At the HSE06@PBE level, a (112̄0)-oriented surface of rhombohedral yttrium orthoaluminate (R3̄c, #167) (5.3 Å thick) shows an ionization energy of 7.52 eV.
At the PBEsol level, a (010)-oriented surface of orthorhombic CoWP (Pnma, #62) (5.6 Å thick) shows a work function of 4.97 eV.
At the r²SCAN level, a (112̄0)-oriented surface of trigonal ZnCd₂Se₂Te (P3m1, #156) (6.6 Å thick) shows an electron affinity of 3.83 eV.
At the PBEsol level, MnP-type molybdenum monoarsenide shows a lattice constant a of 5.978 Å, a lattice constant b of 3.334 Å, a lattice constant c of 6.382 Å, a density of 8.922 g/cm³, a mean distance to the nearest neighbour of 2.528 Å and a shortest distance between two atoms of 2.528 Å.